Calculated properties

Compound; Symmetry; Case; Method; Remark; Result
atomic sulfur occupying a subsurface interstice of the stepped Rh(211) facet; -; 1.4 S atoms/nm², lowest-energy site within 2.15 Å below the surface; BEEF-vdW on rescaled rev-vdW-DF2 geometries; "the same calculation in rev-vdW-DF2 missed its lab check on pure metals; a host atom moved far off its site"; "absorption energy (S taken from gaseous H2S minus H2, negative if exothermic) 0.07 eV; energy relative to S on the surface 2.37 eV"
interstitial fluorine near the interface between amorphous HfO2 and the underlying amorphous InGa3Zn2O8; -; z = 5.4 Å into a-InGa3Zn2O8 (z = 0 at interface 1), nearest bonded atoms 1 Ga at q = +1 and 2 Zn at q = -1; HISS; "one site in one model; includes a wider rearrangement of the stack; involves a charge at which the stack's own anions bond to each other; the defect moves or rebonds away from this site; the same calculation in HSE06 missed its lab check"; transition level above valence band of amorphous InGa3Zn2O8 (+1/-1) 2.30 eV
all-amorphous Al2O3-on-InGaZn4O7 stack; -; "Zn atom (bonded to 3 O at 1.93 to 2.10 Å and 1 N at 2.04 Å; bonded to the added N; 5.4 Å into the amorphous InGaZn4O7 from the interface) at N on O's site with added H (charge 0; 6.8 Å into the amorphous InGaZn4O7 from the interface) in a stack"; HSE06 ΔSCF; "atoms' shifts narrowly missed their lab check; one small model of the interface; includes a wider rearrangement of the stack"; core-level Zn 2p binding-energy shift (relative to the same atom without the defect) 0.33 eV
non-crystalline In–Ga–Zn oxide with [In]:[Ga]:[Zn] = 3:1:2; -; "O atom (bonded to 1 In and 2 Ga; 2.69 Å from the defect) at an O vacancy holding one H (charge -1; as H on metal; the missing O was bonded to 1 In and 2 Zn; nearest metals Zn at 1.8 Å, In at 1.9 Å, Zn at 1.9 Å, In at 3.1 Å and Ga at 3.5 Å)"; DFT-r2SCAN; "such values missed their lab check; a learned potential made the glass; it may ionize in a larger cell; metals trap two of the electrons, and in HSE06 such forms are almost never as stable as charge +1"; "quadrupole coupling C_Q of ¹⁷O 4.60 MHz; field-gradient asymmetry η 0.72"
MgZnO2 (Pmc2₁) with 6.25% Al substitution for Zn (1.3×10²¹ cm⁻³); -; ordered alloy, periodically repeated neutral dopants, lattice constants fixed at the undoped r2SCAN values, no SOC; DFT-r2SCAN; the same calculation in HSE06 missed its lab check; calculated change in the band gap on doping (between the host-like band edges) -0.020 eV
non-crystalline In–Ga–Zn oxide with [In]:[Ga]:[Zn] = 2:1:3; -; "Zn atom (bonded to 4 O; 2.46 Å from the defect) at interstitial H (charge -1; as a hydroxyl; nearest metals Zn at 2.5 Å, Zn at 2.5 Å, In at 2.7 Å, Ga at 2.7 Å and Zn at 3.2 Å)"; DFT-r2SCAN; "not checked against measurements; a learned potential made the glass; it may ionize in a larger cell; metals trap two of the electrons, and in HSE06 such forms are almost never as stable as charge +1; without the cell's charged background, about 0.2 eV higher per unit of positive charge; with the core hole its sign may differ"; "initial-state Zn 1s binding-energy shift (relative to its element's mean in the defect-free film) 0.45 eV; initial-state Zn 1s binding-energy shift (relative to the same atom without the defect) 0.24 eV"
Br-covered Si(111) at 2.6 Br atoms/nm², starting from the clean (2×2) reconstruction with adatoms and rest atoms; -; reaction Br(g) → Br(surface), 1.53 nm² surface cell; HSE06//r²SCAN+rVV10; r2SCAN+rVV10 missed its lab check on metals; mean reaction energy (from zero up to this coverage) -3.45 eV
BAs; F-43m; pulled along [111] under a steady isostatic pressure of 8 GPa, otherwise free to deform, stress and strain zeroed after pressurization; HSE06 on r²SCAN geometries; on a coarse k-mesh that may miss the band edges; band gap (at r2SCAN's highest stress) 0.55 eV
an intermediate of the gas-phase ligand exchange Ru(CH3)Cp(CO)2 + Al(CH3)3 → Ru(CH3)2(CO)2 + Al(CH3)2Cp; -; singlet, with both the old and the new bonds; PW6B95-D3(BJ)//ωB97X-D3(BJ); not checked against measurements; enthalpy at 298 K relative to the separated reactants 37.5 kJ/mol
sinoite (Si2N2O); -; substitutional Al impurity at the Si site paired with an O vacancy defect (Al_{Si}–Vac_{O}), charge -1, C1 symmetry, local vibrational mode: the 2nd highest of 2, mostly of atoms other than the defect's Al, in a phonon gap; RPBE at r²SCAN's lattice; its lab check passed, but had no case like this; harmonic wavenumber 839 cm-1
GaN; -; substitutional Al impurity at the Ga site paired with a substitutional Zn impurity at the Ga site (Al_{Ga}–Zn_{Ga}), charge 0, spin 1/2, about C1 symmetry, nucleus: Ga with 4 N at 1.95 Å, 5.04 Å from the atom with the most spin; DD-PBE0 on HSE06 geometries; the isotropic part lacks core polarization; "isotropic ⁶⁹Ga hyperfine coupling a -18.1 MHz; axial ⁶⁹Ga hyperfine coupling b (A∥ = a + 2b) 2.99 MHz"
clean wurtzite ZnO(10-10); -; "C atom (in C4H10N; bonded to 3 H and C; one of 2 alike) of the adsorbed product of the step SiH2(NEt2)2 → SiH2(NEt2)* + NEt2*, 0.75 nm⁻² coverage"; r²SCAN ΔSCF on r²SCAN+rVV10 geometries; "not checked against measurements; the product may have lower forms"; "core-level C 1s binding-energy shift (relative to C bonded to 3 H and C in gaseous SiH2(NEt2)2) -0.40 eV; initial-state part of the C 1s shift (relative to C bonded to 3 H and C in gaseous SiH2(NEt2)2) 0.70 eV; final-state (screening) part of the C 1s shift (relative to C bonded to 3 H and C in gaseous SiH2(NEt2)2) -1.10 eV"
bare InP(110); -; F atom (bonded to In of the surface) of reacted NF3 (split into N (on In and P), 2 × F (on P) and F (on In)), coverage 0.68 per nm²; r²SCAN+rVV10; other products may be lower; "bond length F-In (to the surface) 1.99 Å; height above the adsorbate-free surface's top heavy atom 1.1 Å"
gas-phase ion-pair formation e⁻ + In(OH)(Me-amd)2 → In(Me-amd)2⁺ + OH⁻ + e⁻; -; Me-amd: N,N'-dimethylacetamidinato; PBE0-D3(BJ)//ωB97X-D3(BJ); not checked against measurements; thermochemical threshold energy at 0 K 7.01 eV
monoclinic HfO2; P21/c; interstitial W, net spin 0 μB at charge 0 and 1 μB at charge -1; DFT-r2SCAN; "the spin is unsure; this method missed its lab check"; "transition level above valence band (0/-1) 4.19 eV; transition level below conduction band (0/-1) 0.39 eV"
hydrogen interstitial (H_i) in a-In-Sn-Zn-O with In:Sn:Zn = 4:1:1; -; N = 150 atoms, sample 5, E_F − E_CBM = 0, with respect to ½H2; DFT-HSE06; "a learned potential made the glass; not checked against measurements"; "formation energy at the most stable site (charge +1) -1.69 eV; formation energy at the most stable site (charge -1, counting only the hydride at -1) 1.01 eV"
W5Si3; I4/mcm; W5Si3-type phase, under pure shear stress on (110) along [001]; DFT-r2SCAN; -; shear modulus (at small strain) 115 GPa
Ge on Zn's site with added H near the interface of amorphous HfO2 on amorphous InGaZn4O7; -; 1.7 Å into the amorphous InGaZn4O7 from interface 1; DFT-r2SCAN; "one site in one model; not checked against measurements"; "binding energy (positive if bound) relative to interstitial H 5.8 Å into the amorphous InGaZn4O7 (Fermi level at the VBM of amorphous InGaZn4O7) 0.46 eV; binding energy (positive if bound) relative to interstitial H 5.8 Å into the amorphous InGaZn4O7 (Fermi level at the CBM of amorphous InGaZn4O7) 0.46 eV"
thermal ALD cycle NiCl2 → Al(N(CH3)2)3 → H2 for Ni2Al3 on the Al-terminated (10-11) face of Ni2Al3; -; doses: 10 Pa for 2 s then 100 Pa for 10 s then 100 Pa for 10 s, with 5 s purges; a mean-field microkinetic model on RPBE//rev-vdW-DF2 (worse than guessing on published processes); "this model missed its lab check; growth may be false or begin too cold, as the functionals may put it too far downhill; growth from the precursor alone may be false; no growth of Ni2Al3"; "net Al growth per cycle (100 °C) -0.0073 atoms/nm²; net Ni growth per cycle (100 °C) 0.00 atoms/nm²"
cristobalite-like GeSe2; I-42d; Ir on Ge's site; DD-RSH-CAM; -; "distance from the Ir atom to its nearest neighbour, Se (charge -3) 2.37 Å; displacement of the Ir atom from the lattice site (charge -3) 0.58 Å"
bare (110) surface of rutile TiO2; -; "C atom (in C6H18HfN3; bonded to 3 H and N; one of 6 alike) of the adsorbed product of the step Hf(NMe2)4 → Hf(NMe2)3* + NMe2*, 0.87 nm⁻² coverage"; PBEsol ΔSCF on r²SCAN+rVV10 geometries; "not checked against measurements; the product may have lower forms"; core-level C 1s binding-energy shift (relative to C bonded to 3 H and N in gaseous Hf(NMe2)4, a mean over 8 such atoms) -0.09 eV
pristine α-Al2O3(0001); -; Cl atom (bonded to Al of the surface) of intact adsorbed SiH3Cl, 0.73 nm⁻² coverage; r²SCAN ΔSCF on r²SCAN+rVV10 geometries; "not checked against measurements; partly dissociated, with a bond stretched by over 18%; at best metastable, as a reacted form is lower; a bond of the surface opens"; "core-level Cl 2p3/2 binding-energy shift (relative to Cl bonded to Si in gaseous SiH3Cl) -1.83 eV; initial-state part of the Cl 2p3/2 shift (relative to Cl bonded to Si in gaseous SiH3Cl) -0.47 eV; final-state (screening) part of the Cl 2p3/2 shift (relative to Cl bonded to Si in gaseous SiH3Cl) -1.36 eV"
platinum substituting for silicon with added hydrogen close to the interface between Si3N4 and Si(001); -; 3.9 Å deep in Si, measured from interface 1; DFT-r2SCAN; "one site in one model; not checked against measurements"; passivation reaction energy (negative if exothermic) exchanging atoms with H2 molecules (Fermi level at mid-gap of Si) 0.25 eV
amorphous SiOₓ with x = 1.5 (modelled as Si44O66); -; one HF molecule, at one cell's bottleneck, in a ring of 8 Si and 7 O atoms, centred 1.81 Å from the nearest atom of the undisturbed glass, closest contact H to O 1.68 Å; r²SCAN+rVV10; the glass is a bond-switching model; "length of the hop over the barrier 3.1 Å; largest net move of an atom of the glass in the hop over the barrier 0.4 Å; barrier of that single hop from its shallower side (at coarser settings) 0.43 eV; barrier of that single hop from its deeper side (at coarser settings) 0.68 eV"
a-InGaO (In:Ga = 3:1); -; "O atom (bonded to 2 In and 1 Ga; 2.94 Å from the defect) at an O vacancy holding one H (charge +1; as H on metal; the missing O was bonded to 3 In and 1 Ga; nearest metals In at 2.1 Å, In at 2.1 Å, Ga at 2.4 Å, In at 2.6 Å and In at 3.6 Å)"; DFT-r2SCAN; "such values missed their lab check; a learned potential made the glass"; "quadrupole coupling C_Q of ¹⁷O 4.54 MHz; field-gradient asymmetry η 0.37"
gaseous Se(NEt2)(OH); -; name: (diethylamido)(hydroxo)selenium; ωB97X-D3(BJ); -; "Se-N distance 1.787 Å; Se-O distance 1.820 Å; N-Se-O angle 104 degrees"
ordered Mg0.5Zn0.5Se; P-4m2; substitutional Si impurity at the Zn site (Si_{Zn}), ordered alloy, under the most favorable growth conditions for the defect, Δμ_Si = 0 eV and Δμ_Zn = -0.81 eV relative to the elemental phases; r²SCAN+rVV10 with HSE06 band edges; not checked against measurements; "formation energy with Fermi level at valence band top (charge +2) -1.66 eV; formation energy with Fermi level at valence band top (charge +1) 0.22 eV; formation energy with Fermi level at valence band top (charge 0) 2.07 eV; formation energy with Fermi level at valence band top (charge -1) 5.22 eV; formation energy with Fermi level in mid gap 1.28 eV"
reaction Hf(N(CH3)2)3(NH2)(Cp)* + H* → Hf(N(CH3)2)2(NH2)(Cp)* + HN(CH3)2* on Hf/N-terminated HfN(100); -; -; r²SCAN+rVV10//rev-vdW-DF2; "the same calculation in rev-vdW-DF2 missed its lab check; a much lower path may exist"; activation barrier from the separately adsorbed reactants 2.10 eV
NH3-aided aqueous reaction of water with the SiGe model cluster SiH(GeH3)2-GeH3 that breaks the Si–Ge bond; -; 3 additional explicit water molecules, 1 M etchant, direct pathway without adduct formation; ωB97M-V/C-PCM//B3LYP-D4; "this method missed its lab check; ωB97M-V's barriers for Ge and SiGe are far above those from measured etch rates"; "Gibbs energy barrier at 25 °C (largest rise from the reactants or any minimum reached first) 86.1 kJ/mol; log10 of the Eyring rate per bond in s⁻¹ (25 °C, 1 mol/L of etchant) -2.3"
InF3(01-12); -; ligand transfer F* + HCOOH → HCOO* + HF, which hands HCOO to a top In atom (originally bonded to 6 F), 1.17 nm² cell; r²SCAN+rVV10; "this method missed its lab check on barriers; a lower path may exist; the barrier may be largely the molecule's release from another site; the product has a lower form"; overall barrier (largest rise from any state to a later one, desorption included) 1.25 eV
cubic Y2O3; Ia-3; substitutional Zr impurity at the Y site paired with a substitutional Zr impurity at the Y site (Zr_{Y}–Zr_{Y}), charge -1, spin 1/2, on the Y site with 6 O at a mean 2.28 Å and the Y site with 6 O at a mean 2.28 Å, about C1 symmetry, nucleus: Zr with 6 O at 2.10 to 2.81 Å, part of the defect, 3.49 Å from the atom with the most spin; r²SCAN on HSE06 geometries; "hardly checked against measurements for such a metal; the orbital term is left out, and may be large; the isotropic part lacks core polarization; in a test radical the isotropic part was over 25% off the all-electron value"; axial ⁹¹Zr hyperfine coupling b (A∥ = a + 2b) 0.40 MHz
interstitial oxygen near the interface between amorphous HfO2 and the underlying amorphous Al2O3; -; z = 3.1 Å into a-HfO2 (z = 0 at interface 1), bonding neighbors: q = +2, 2 Hf + 1 O, and q = -2, 3 Hf; DFT-HSE06; one site in one model; "net spin moment (charge state +1) 1 μB; length of the O atom's shortest bond, to O (charge state +1) 1.313 Å; intrinsic atomic orbital (IAO) charge of the O atom (charge state +1) -0.17 e; largest Hirshfeld spin of one atom, on O (charge state +1) 0.54 μB"